Simulation summary

With DFT (PBEsol), we obtain for a (11-20) slab of ZrNb3C2N2 (#156) (film thickness 6.1 Å) a surface energy per unit area of 3.14 J/m².

With DFT (PBE), we obtain for a (100) slab of Co-Cu compound CoCu (#12) (film thickness 12.3 Å) a surface energy per unit area of 1.52 J/m².

With PET-OMat-S (machine-learned potential), we obtain for a (11-20) slab of WC-type niobium(III) nitride (film thickness 8.8 Å) a surface energy per unit area of 2.71 J/m².

With DFT (LDA), we obtain for a (001) slab of Au-Ag-Sn compound Au2AgSn (#63) (film thickness 9.9 Å) (remark: doubtful: it includes the strain energy of another functional's geometry) a surface energy per unit area of 0.91 J/m².

With WC, we obtain for a (10-10) slab of hafnium zirconium nitride (HfZr2N3) (#164) (film thickness 11.2 Å) (remark: doubtful: it includes the strain energy of another functional's geometry) a surface energy per unit area of 2.84 J/m².

With PET-OMat-S (machine-learned potential), we obtain for a (11-20) slab of Nb2C (niobium hemicarbide) (#164) (film thickness 6.2 Å) a surface energy per unit area of 2.89 J/m².

With revPBE, we obtain for a (100) slab of WAs2 (tungsten diarsenide) (#12) (film thickness 16.0 Å) (remark: doubtful: it includes the strain energy of another functional's geometry) a surface energy per unit area of 0.98 J/m².

Calculations on a (100) slab of TaP2 (tantalum diphosphide) (#12) (film thickness 7.7 Å) with PET-OMat-S+D3(BJ) (machine-learned potential) yield a surface energy per unit area of 2.73 J/m².

Calculations on the (111) surface of cubic Ag2O (Pn-3m) (11.1 Å film) with DFT (PBE) yield a surface energy per unit area of 0.48 J/m².

With DFT (PBEsol), we obtain for the (110) surface of fluorite-type LaH2 (Fm-3m) (4.0 Å film) a surface energy per unit area of 0.93 J/m².

With PET-MAD-S 1.6 (machine-learned potential), we obtain for a (010) slab of K2PbSiTe4 (#12) (film thickness 10.5 Å) a surface energy per unit area of 0.02 J/m².

Calculations on a (001) slab of tantalum niobium carbide (Ta2NbC3) (#71) (film thickness 4.8 Å) with PET-OMat-S (machine-learned potential) yield a surface energy per unit area of 3.07 J/m².

Calculations on a (010) slab of GaNbO4 (gallium orthoniobate) (#65) (film thickness 6.7 Å) with DFT (PBE) (remark: doubtful: it includes the strain energy of another functional's geometry) yield a surface energy per unit area of 0.07 J/m².

With DFT (PBE), we obtain for a (111) slab of fluorite-type nickel disilicide (film thickness 9.4 Å) a surface energy per unit area of 1.00 J/m².

Calculations on a (11-20) slab of Zn2SSe (#156) (film thickness 5.8 Å) with DFT (PBE) (remark: doubtful: it includes the strain energy of another functional's geometry) yield a surface energy per unit area of 0.32 J/m².

Calculations on a (11-20) slab of gold indium telluride (AuInTe2) (#156) (film thickness 4.6 Å) with DFT (LDA) (remark: doubtful: it includes the strain energy of another functional's geometry) yield a surface energy per unit area of 0.28 J/m².

Calculations on the (11-20) surface of Zn2PI (P3m1) (4.0 Å film) with DFT (PBEsol) yield a surface energy per unit area of 0.27 J/m².

With revPBE+D3(BJ), we obtain for a (100) slab of In2BAlN4 (#82) (film thickness 11.4 Å) (remark: doubtful: it includes the strain energy of another functional's geometry) a surface energy per unit area of 2.75 J/m².

Calculations on a (11-20) slab of CSi3 (#156) (film thickness 6.7 Å) with PET-OMAD-S (machine-learned potential) yield a surface energy per unit area of 0.85 J/m².

Calculations on a (100) slab of SrI2 (strontium diiodide) (#62) (film thickness 12.6 Å) with PBE+D3 (remark: doubtful: it includes the strain energy of another functional's geometry) yield a surface energy per unit area of 0.16 J/m².

With DFT (PBE), we obtain for the (010) surface of Ta2O5 (Cmmm) (13.1 Å film) a surface energy per unit area of 0.61 J/m².

Calculations on the (001) surface of In (Fm-3m) (16.4 Å film) with DFT (PBEsol) yield a surface energy per unit area of 0.50 J/m². Measurements on In (I4/mmm) find a mean surface energy of 0.63 J/m² (generally measured just below melting point).

With PET-OMAD-S (machine-learned potential), we obtain for a (11-20) slab of Li-In-Ga compound Li3InGa (#160) (film thickness 4.5 Å) a surface energy per unit area of 0.64 J/m².

Calculations on a (001) slab of cobalt nickel silicide (CoNiSi2) (#4) (film thickness 4.5 Å) with PET-OMat-S (machine-learned potential) yield a surface energy per unit area of 1.27 J/m².

Calculations on a (11-20) slab of Co-Ni-Cu compound CoNiCu (#156) (film thickness 6.3 Å) with DFT (PBE) yield a surface energy per unit area of 2.03 J/m².

With PET-MAD-S 1.6 (machine-learned potential), we obtain for a (11-20) slab of cadmium zinc selenide (CdZnSe2) (#156) (film thickness 10.3 Å) a surface energy per unit area of 0.31 J/m².

Calculations on a (001) slab of NbPS (#71) (film thickness 12.0 Å) with DFT (PBE) yield a surface energy per unit area of 1.15 J/m².

Calculations on a (100) slab of Zn3O2S (#44) (film thickness 3.5 Å) with MACE-MPA-0 (machine-learned potential) yield a surface energy per unit area of 0.42 J/m².

With r2SCAN+D3(BJ), we obtain for a (11-20) slab of GaAlSbAs (#160) (film thickness 6.3 Å) (remark: doubtful: it includes the strain energy of another functional's geometry) a surface energy per unit area of 0.82 J/m².

With PET-OMat-S (machine-learned potential), we obtain for a (001) slab of MoAlB MAB phase (#63) (film thickness 10.8 Å) a surface energy per unit area of 2.67 J/m².

Calculations on the (001) surface of Mn2IrPt (C2/m) (4.3 Å film) with DFT (r2SCAN) (remark: not the ground state; doubtful: it includes the strain energy of another functional's geometry) yield a surface energy per unit area of 1.33 J/m².

With DFT (PBE), we obtain for the (10-10) surface of WN (P63mc) (5.0 Å film) (remark: doubtful: it includes the strain energy of another functional's geometry) a surface energy per unit area of 1.05 J/m².